[r2SCAN+rVV10] wurtzite Al0.75Sc0.25N with Mg on 2.08% of the cation sites and Hf on 2.08% of the cation sites, stress-free, one quasi-random Al34Sc12HfMgN48 cell, single domain (remark: not checked against measurements): e33 = 2.27 C/m², e31 = -0.71 C/m², e15 = -0.28 C/m², e31,f piezoelectric coefficient of a substrate-clamped film = -1.93 C/m²
[r2SCAN+rVV10] La-doped wurtzite Al0.75Sc0.25N with La on 16.7% of cation sites, fully relaxed, single Al28Sc12La8N48 SQS, single domain (remark: not checked against measurements): e33 = 1.99 C/m², e31 = -0.68 C/m², e15 = -0.56 C/m², e31,f piezoelectric coefficient of a substrate-clamped film = -1.74 C/m²
[r²SCAN] La-doped wurtzite AlN with La on 8.33% of cation sites, (0001) film, -1% epitaxial strain, one Al44La4N48 SQS supercell, single-domain state (remark: not checked against measurements): e33 = 1.28 C/m², e31 = -0.62 C/m², e15 = -0.49 C/m², e31,f piezoelectric coefficient of a substrate-clamped film = -1.01 C/m²
[r2SCAN+rVV10] polar orthorhombic (space group No. 29) HfO2 co-substituted with Gd (12.5% of cation sites) and Ti (6.25% of cation sites) plus compensating O-site vacancies (3.12% of O sites), cell and ions relaxed to zero stress, single Hf26Gd4Ti2O62 SQS cell, single-domain state, 1 along the long axis, 3 along P measured from the fluorite phase (remark: not checked against measurements; the polar phase is strongly distorted): e33 = -0.69 C/m², e31 = -0.64 C/m², e32 = -0.59 C/m², e15 = 0.05 C/m², e24 = 0.67 C/m²
[r²SCAN] wurtzite AlN with In on 41.7% of the cation sites, stress-free, one quasi-random Al28In20N48 cell, single domain (remark: not checked against measurements): e33 = 1.24 C/m², e31 = -0.57 C/m², e15 = -0.38 C/m², e31,f piezoelectric coefficient of a substrate-clamped film = -0.96 C/m²
[r2SCAN+rVV10] wurtzite GaN with In on 33.3% of the cation sites, (0001) film at 0% biaxial strain, one quasi-random Ga32In16N48 cell, single domain (remark: not checked against measurements): e33 = 0.98 C/m², e31 = -0.51 C/m², e15 = -0.37 C/m², e31,f piezoelectric coefficient of a substrate-clamped film = -0.81 C/m²
[DFT-LDA] polar orthorhombic (Pca21) Hf0.5Zr0.5O2 with Ga on 12.5% of the cation sites and Nb on 12.5% of the cation sites, stress-free, one quasi-random Hf12Zr12Ga4Nb4O64 cell, single domain, axis 1 the long one and 3 along the polarization as counted from fluorite (remark: not checked against measurements; functionals disagree widely): e33 = -1.89 C/m²
[DFT-LDA] wurtzite GaN with La on 33.3% of the cation sites, (0001) film at 0% biaxial strain, one quasi-random Ga32La16N48 cell, single domain (remark: not checked against measurements): e33 = 1.15 C/m², e31 = -1.25 C/m², e15 = -0.85 C/m², e31,f piezoelectric coefficient of a substrate-clamped film = -1.82 C/m²